Simulation summary

With LDA, we obtain for InAlO3 (R-3c, rhombohedral) an electron effective mass m* of 0.28 m_0. Calculations on W3MoS8 (P-6m2, hexagonal) with GFN1-xTB (tight binding) yield an electron effective mass m* of 0.89 m_0. Calculations on Mg2ZnO3 (P-6m2) (-0.5% biaxial strain in the (0001) plane) with mBJ yield an electron effective mass m* of 0.44 m_0. Calculations on Sc2Ge2S5 (P-3m1, trigonal) with PBE+D2 yield an electron effective mass m* of 0.37 m_0. With LDA, we obtain for NaLiS2 (P6_3/mmc, hexagonal) (ε_biax = +0.75% in the (0001) plane) an electron effective mass m* of 0.36 m_0. With LDA, we obtain for Hg3Zn5S8 (Pm, monoclinic) (+1% [010] uniaxial strain) an electron effective mass m* of 0.11 m_0. Calculations on TiSiC2 (Cm, monoclinic) with r²SCAN (remark: doubtful) yield an electron effective mass m* of 4.81 m_0. Calculations on InGa2AlO6 (Cm, monoclinic) (+3% [010] uniaxial strain) with r²SCAN yield an electron effective mass m* of 0.28 m_0. With LDA, we obtain for Mg5HgS6 (P3m1) an electron effective mass m* of 0.19 m_0. With LDA, we obtain for Li5SbO5 (C2/m, monoclinic) an electron effective mass m* of 0.56 m_0. With r2SCAN+rVV10, we obtain for Ga5AlN6 (R3) an electron effective mass m* of 0.21 m_0. With GLLB-SC, we obtain for spinel Sn3N4 (under an applied pressure of 12 GPa) an electron effective mass m* of 0.16 m_0. With GGA-PBEsol, we obtain for Ga2ScAlO6 (R3, rhombohedral) an electron effective mass m* of 0.36 m_0. With mBJ, we obtain for ScBiAl2O6 (R3, rhombohedral) (-0.8% [0001] uniaxial strain) an electron effective mass m* of 0.71 m_0. Calculations on Ga4Al4P7As (P3m1) (+1% uniaxial strain along [0001]) with GLLB-SC yield an electron effective mass m* of 0.33 m_0. With LDA, we obtain for ScPb2SbO6 (Imm2, orthorhombic) an electron effective mass m* of 0.35 m_0. Calculations on Cd2Zn3S5 (R3m, rhombohedral) (ε_biax = +1.2% in the (0001) plane) with GGA-PBE yield an electron effective mass m* of 0.14 m_0. With GGA-PBEsol, we obtain for Sb3AsS3 (R3m, rhombohedral) an electron effective mass m* of 1.64 m_0. Calculations on TiGeO4 (Pmmm) with GGA-PBE yield an electron effective mass m* of 0.47 m_0. Calculations on Sc2AlN3 (R3, rhombohedral) (lattice fixed to that of Ga2AlN3) with GGA-PBEsol (remark: doubtful) yield an electron effective mass m* of 1.17 m_0. With r²SCAN, we obtain for ReO3-type AlF3 (ε_biax = -1% in the (001) plane) an electron effective mass m* of 0.57 m_0. Calculations on SiGe3O8 (C2) (+2% uniaxial strain along [010], other dimensions held) with GGA-PBEsol yield an electron effective mass m* of 0.51 m_0. With GGA-PBEsol, we obtain for Cs2SnSe3 (C2/m, monoclinic) an electron effective mass m* of 0.35 m_0. With LDA, we obtain for Cs2HgBr4 (P21) an electron effective mass m* of 0.38 m_0. With r2SCAN+rVV10, we obtain for 3R-MoS2 (R3m, rhombohedral) (+0.8% [11-20] uniaxial strain) (remark: doubtful) an electron effective mass m* of 0.65 m_0. In the lab, MoS2 (P63/mmc) shows an electron mass of 0.85 m_e (approximate, electron-doped surface layer, density of order 1e13 cm-2, ARPES). With PBE+D3(BJ), we obtain for alpha-CaAlF5 (C2/c, monoclinic) (sheared by +4.5% between the [001] and [010] axes) an electron effective mass m* of 0.57 m_0. Calculations on a 2D form of InSe (strained -0.75% along both in-plane axes) with PW91 yield an electron effective mass m* of 0.18 m_0. With revPBE, we obtain for YSeH (P-6m2, hexagonal) (ε_biax = +0.5% in the (0001) plane) an electron effective mass m* of 0.28 m_0. Calculations on HfSiO4 (Imm2, orthorhombic) (under an applied pressure of 7.5 GPa) with GGA-PBE yield an electron effective mass m* of 0.62 m_0. Calculations on NaCl-type TlBr with PBE+SOC yield an electron effective mass m* of 0.33 m_0. As measured, TlBr (Pm-3m) has an electron mass of 0.52 m_e (polaron mass, cyclotron resonance). Calculations on Mg5CdO6 (C2/m) with GGA-PBEsol yield an electron effective mass m* of 0.32 m_0. With rev-vdW-DF2, we obtain for CaSnO2 (P4mm, tetragonal) an electron effective mass m* of 0.39 m_0.